Simulation summary

- tetragonal Cd₃F₂Br₄ (space group I4/mmm), biaxial ε_∥ = +2.4%, (001) plane: HSE06@PBE calculated band-gap energy 2.8 eV
- monoclinic Cd₅Zn₂O₇ (space group C2/m): DFT-PBEsol calculated band-gap energy 0.0 eV
- tetragonal Hf₂ZrSiO₈ (space group I4̄m2), biaxial ε_∥ = +1.5%, (001) plane: GW (G₀W₀@PBE) calculated band-gap energy 6.0 eV
- InCr₃O₄Cl₄, 2D sheet, strained -1.5% along both in-plane axes: DFT-PBEsol calculated band-gap energy 0.9 eV